[LDA] CaY2O4 (space group Fd-3m) (remark: doubtful: it includes the strain energy of another functional's geometry): E_f = -3.71 eV per atom
[PBEsol] BaRu2AsP (space group No. 107): V/N = 20.0 Å^3/atom
[rVV10] Lu2BiSbO6 (space group No. 146): V/N = 15.7 Å^3/atom
[r2SCAN+SOC] TiRhPtAu (space group No. 47): E_f = -0.67 eV per atom
[PBEsol] ScHf2NbO8 (space group No. 82): incompressibility = 188 GPa
[PBEsol] Mg2Cd4ZnSe7 (space group No. 160): V/N = 26.7 Å^3/atom
[HSE06+BSE] ordered Mg0.5Zn0.5O (space group No. 65), under 1.5 GPa pressure: BSE refractive index at 589 nm = 1.909
[HSE06] ScCuIn (space group No. 194): E_f = -0.40 eV per atom